Zr_Sc in cubic Al3Sc (Pm-3m) was studied in r2SCAN meta-GGA, where its relaxation volume (216-site supercell) equals -0.3 Å³, its distance from the defect atom to the nearest Al atom equals 2.90 Å and its Bader charge of the Zr defect atom equals 0.84 e.